Computed values

According to DFT-PBEsol, β-Si3N4 in P63/m has a static dielectric constant of 8.3. In the lab, Si3N4 (P63/m) shows a static permittivity of 7.9 (β, ceramic, 298 K).
At the PBE+D3(BJ) level, GeS2 in Pa-3 shows a formation energy of -0.13 eV per atom. Measurements on GeS2 (phase not stated) find a formation enthalpy of -125.4 kJ/mol (298 K).
According to AM05, Hf2ZrNbO8 in Pmm2 (+0.75% uniaxial strain along [100]) (remark: doubtful) has a density of states within about 0.4 eV of the Fermi level of 0.256 states/eV per atom.
According to DFT-PBEsol, CaMg<sub>2</sub>PBi in No. 156 has a bulk modulus of 47 GPa.
At the DFT (LDA) level, yttrium oxide chloride (YOCl) in No. 129 shows a density of 4.907 g/cm³, a mean distance to the nearest neighbour of 2.458 Å, a lattice constant a of 3.828 Å, a lattice constant c of 6.485 Å and a mean distance from the Y site to its 4 nearest neighbours of 2.212 Å. Experiment gives YOCl (P4/nmm) a = 3.903, c = 6.597 Å (PbFCl type).
At the SevenNet-l3i5 (machine-learned potential) level, Ti<sub>2</sub>N<sub>2</sub>O in No. 36 (under biaxial strain of -0.75% in the (010) plane) shows a volume of 16.7 Å³ per atom.
According to DFT-r2SCAN, ThSbTe in No. 129 has an elastic constant C33 of 122.1 GPa, an elastic constant C44 of 36.95 GPa, a Poisson's ratio (Hill average) of 0.289, a longitudinal speed of sound in a polycrystal of 3.703 km/s, a transverse speed of sound in a polycrystal of 2.018 km/s and an elastic Debye temperature of 215.1 K.
According to SevenNet-0 (machine-learned potential), HfNb<sub>2</sub>V<sub>3</sub>N<sub>6</sub> in No. 156 (+1% [11-20] uniaxial strain) has an energy relative to the unstrained cell of -15.61 meV/atom and a uniaxial stress, positive in tension of 1.634 GPa.